| crystal | case | functional | remark | result |
|---|---|---|---|---|
| reaction Ir(Me-amd)(CO)2* → Ir(Me-amd)(CO)* + CO* on Ir(111) precovered with 7.4 O per nm² | 1.61 nm² cell, Me-amd: N,N'-dimethylacetamidinate | RPBE//rev-vdW-DF2 | the barrier may be too high, as the path starts above the reactants' lowest state; the reactant is unbound in this method, so this means little | reaction barrier measured from the adsorbed reactant 0.66 eV |
| reaction Ru(Me-amd)2(CO)2* → Ru(Me-amd)(CO)2* + Me-amd* on Ru(0001) precovered with 5.0 CH3 per nm² | 1.59 nm² cell, Me-amd: N,N'-dimethylacetamidinate | rev-vdW-DF2 | this method missed its lab check on clean surfaces' barriers; DFT didn't follow the whole path | reaction barrier measured from the adsorbed reactant 0.60 eV |
| the reaction Ti(N(CH3)2)2Cl2* → Ti(N(CH3)2)2Cl* + Cl* on Al-terminated Al3Ti(110) precovered with 17.1 H per nm² | 1.4 nm² cell | rev-vdW-DF2 | this method missed its lab check on clean surfaces' barriers; the layer rearranges into a higher form than its reference, and a lower one may exist; the barrier may be far too high, as the path may not begin at the reactant's lowest pose; the search may have missed a lower arrangement of the layer | reaction barrier measured from the adsorbed reactant 0.56 eV |
| the reaction Rh(acac)(cod)* → Rh(cyclo[CCH2CH2CHCHCH2CH2CH])(acac)* + H* on Rh(100) | acac: acetylacetonate, cod: 1,5-cyclooctadiene | RPBE//rev-vdW-DF2 | - | reaction barrier measured from the adsorbed reactant 0.21 eV; transition-state energy referenced to the vapour-phase reactant 0.23 eV |
| the reaction SiCl4* → SiCl3* + Cl* on Si-terminated MnP-type RhSi(011) (axes b < a < c) precovered with 3.8 CH2CHCH2 per nm² | 1.58 nm² cell | optB88-vdW//rev-vdW-DF2 | the same calculation in rev-vdW-DF2 missed its lab check on clean surfaces' barriers; the layer rearranges into a lower form than its reference; counts from the reactant's rearranged layer; the top may be too high, as its layer is in a higher form than the reactant's; the barrier may be too low, as DFT didn't follow the whole path | reaction barrier measured from the adsorbed reactant 1.94 eV |
| reaction Ti(N(CH3)2)3(Cp)* → Ti(CH3NCH2)(N(CH3)2)2(Cp)* + H* on Si-terminated C54-TiSi2(111) precovered with 3.3 N(CH3)2 per nm² | surface cell area 1.82 nm² | r2SCAN+rVV10//rev-vdW-DF2 | the same calculation in rev-vdW-DF2 missed its lab check on clean surfaces' barriers; the surface itself rearranges | reaction barrier measured from the adsorbed reactant 1.57 eV; transition-state energy referenced to the vapour-phase reactant 0.81 eV |
| dissociation of adsorbed cyclopentadienylaluminium dichloride into adsorbed AlCl2 and adsorbed cyclopentadienyl on the (110) surface of Al/Ru-terminated RuAl | - | r2SCAN+rVV10//rev-vdW-DF2 | the same calculation in rev-vdW-DF2 missed its lab check; an adsorbate's ring lies on the surface, and has nearly left its metal; the slab's lower magnetic state isn't used | reaction barrier measured from the adsorbed reactant 0.51 eV |
| breakdown of SiCl2SiCl3 already adsorbed on Si/Ti-terminated Ti5Si3(0001) into SiCl3* and SiCl2* | - | rev-vdW-DF2 | this method missed its lab check; the program warned about an electronic state | reaction barrier measured from the adsorbed reactant 0.34 eV |
| reaction CO* → C* + O* on Al/Co-terminated CoAl(110) precovered with 6.6 AlCl per nm² | surface cell area 0.91 nm² | RPBE//rev-vdW-DF2 | - | reaction barrier measured from the adsorbed reactant 2.54 eV; E_TS − E(separately adsorbed products) 1.52 eV; change in transition-state energy from the clean surface, with both energies relative to the gas 0.47 eV |
| reaction H2* → 2 H* on Si-terminated PtSi(011) (axes b < a < c) precovered with 5.1 H per nm² | surface cell area 1.58 nm² | RPBE//rev-vdW-DF2 | - | reaction barrier measured from the adsorbed reactant 0.92 eV; E_TS − E(separately adsorbed products) 0.53 eV; transition-state energy referenced to the vapour-phase reactant 0.94 eV; change in transition-state energy from the clean surface, with both energies relative to the gas 0.43 eV |
| reaction AlH3(N(CH3)3)* → AlH3* + N(CH3)3* on Al/Sc-terminated Al3Sc(111) precovered with 2.5 acac per nm² | 2.03 nm² cell, acac: acetylacetonate | r2SCAN+rVV10//rev-vdW-DF2 | the same calculation in rev-vdW-DF2 missed its lab check on clean surfaces' barriers; it may split as it lands; the barrier may be too high, as the path starts above the reactants' lowest state | reaction barrier measured from the adsorbed reactant 1.41 eV |
| Ni(CH2CHCH2)* → Ni* + CH2CHCH2* on the Al-terminated (100) surface of NiAl | - | rev-vdW-DF2 | this method missed its lab check | reaction barrier measured from the adsorbed reactant 0.80 eV |